First-principles data

compound	symmetry	system	theory	remark	result
gold dialuminide	Fm-3m, #225	bound P–vacancy pair, with the vacancy on the Au site,, P next to 8 Al, including the vacancy's formation, P taken from P2 gas, removed Au referred to the pure element	r2SCAN	not checked against measurements	solution energy without ZPE correction -0.03 eV; zero-point-corrected energy of solution ΔE_sol -0.01 eV
interstitial Ge in amorphous Zr2Al2O7	-	charge 0, mean over cells' lowest sites	r2SCAN	not checked against measurements; a learned potential made the glass	heat of solution relative to bulk Ge 3.12 eV; solution energy referenced to the isolated Ge atom -0.75 eV